{"compound": "monoclinic PbBiBS4", "space_group": "P21, #4", "method": "r²SCAN+rVV10", "formation energy [eV per atom]": -0.55}
{"compound": "monoclinic intermetallic Mo4Ru", "space_group": "C2/m, #12", "method": "r²SCAN", "formation energy [eV per atom]": 0.09}
{"compound": "orthorhombic strontium calcium silver silicide SrCaAgSi3", "space_group": "Fmmm, #69", "method": "r²SCAN", "formation energy [eV per atom]": -0.52}
{"compound": "monoclinic cesium potassium thallium iodide CsK2TlI4", "space_group": "P2/m, #10", "method": "r²SCAN+rVV10", "formation energy [eV per atom]": -1.45}
{"compound": "monoclinic La6Bi2Te3S", "space_group": "C2/m, #12", "method": "r²SCAN+rVV10", "formation energy [eV per atom]": -1.75}
{"compound": "monoclinic thallium actinium plutonium sulfide Tl2AcPuS4", "space_group": "P2/m, #10", "method": "r²SCAN+rVV10", "formation energy [eV per atom]": -1.60}
{"compound": "tetragonal intermetallic MgIr2Al", "space_group": "P4/mmm, #123", "method": "r²SCAN", "formation energy [eV per atom]": -0.75}
{"compound": "monoclinic SrCa5Mn4Ga2O16", "space_group": "Pm, #6", "method": "r²SCAN+U", "formation energy [eV per atom]": -2.64}
{"compound": "orthorhombic barium calcium copper telluride BaCaCuTe3", "space_group": "Cmcm, #63", "method": "r²SCAN+rVV10", "formation energy [eV per atom]": -1.30}
{"compound": "triclinic C18H14ClP", "space_group": "P-1, #2", "method": "r²SCAN+rVV10", "formation energy [eV per atom]": 0.01}
{"compound": "Ba2AgGa3", "space_group": "Fmmm", "method": "r²SCAN", "formation energy [eV per atom]": -0.46}
{"compound": "orthorhombic magnesium ruthenium germanide MgRuGe", "space_group": "Pnma, #62", "method": "r²SCAN", "formation energy [eV per atom]": -0.33}
{"compound": "OsBr2F2", "space_group": "Cmmm", "method": "r²SCAN+rVV10", "formation energy [eV per atom]": -1.09}
{"compound": "orthorhombic intermetallic AgGa3Al6", "space_group": "Cmc21, #36", "method": "r²SCAN", "formation energy [eV per atom]": 0.11}
{"compound": "triclinic C9H14ClNO4", "space_group": "P-1, #2", "method": "r²SCAN+rVV10", "formation energy [eV per atom]": -0.17}
{"compound": "tetragonal lanthanum palladium tin antimonide LaPd2SnSb", "space_group": "P4/nmm, #129", "method": "r²SCAN", "formation energy [eV per atom]": -0.87}
{"compound": "orthorhombic intermetallic CaScGa", "space_group": "Pnma, #62", "method": "r²SCAN", "formation energy [eV per atom]": -0.47}
{"compound": "hexagonal intermetallic MgZr5Al3", "space_group": "P63/mcm, #193", "method": "r²SCAN", "formation energy [eV per atom]": -0.39}
{"compound": "rhombohedral CaYbAsBr", "space_group": "R3m, #160", "method": "r²SCAN+rVV10", "formation energy [eV per atom]": -1.76}
{"compound": "BaSrAl4", "space_group": "Imm2", "method": "r²SCAN", "formation energy [eV per atom]": -0.29}
{"compound": "monoclinic calcium protactinium scandium phosphide Ca2PaScP4", "space_group": "P2/m, #10", "method": "r²SCAN", "formation energy [eV per atom]": -1.51}
{"compound": "monoclinic copper plutonium bromide CuPuBr6", "space_group": "C2/m, #12", "method": "r²SCAN+rVV10", "formation energy [eV per atom]": -1.11}
{"compound": "tetragonal intermetallic Mg2HfAl5", "space_group": "I4/mmm, #139", "method": "r²SCAN", "formation energy [eV per atom]": -0.18}
{"compound": "orthorhombic cesium gold germanide Cs3AuGe4", "space_group": "Pmmn, #59", "method": "r²SCAN", "formation energy [eV per atom]": -0.34}
{"compound": "monoclinic calcium bismuth palladium oxide Ca2BiPdO6", "space_group": "P21/c, #14", "method": "r²SCAN", "formation energy [eV per atom]": -1.81}
{"compound": "tetragonal ScFeGeH", "space_group": "P4/nmm, #129", "method": "r²SCAN", "formation energy [eV per atom]": -0.55}
{"compound": "YCo3Sn2", "space_group": "P6/mmm", "method": "r²SCAN", "formation energy [eV per atom]": -0.04}
{"compound": "Cu2S", "space_group": "P43212", "experimental value": "Cu2S (P21/c): formation enthalpy = -19 kcal/mol (crystalline, from alpha sulfur)", "method": "r²SCAN", "formation energy [eV per atom]": -0.20}
{"compound": "MgVP2O7", "space_group": "P-1", "method": "r²SCAN+U", "formation energy [eV per atom]": -2.66}
{"compound": "hexagonal cesium copper chloride CsCuCl3", "space_group": "P6122, #178", "method": "r²SCAN+U+rVV10", "formation energy [eV per atom]": -1.43}
{"compound": "rhombohedral Na2Hf(BO3)2", "space_group": "R-3, #148", "method": "r²SCAN", "formation energy [eV per atom]": -2.83}
{"compound": "orthorhombic lanthanum iridium phosphide LaIr2P", "space_group": "Cmcm, #63", "method": "r²SCAN", "formation energy [eV per atom]": -1.07}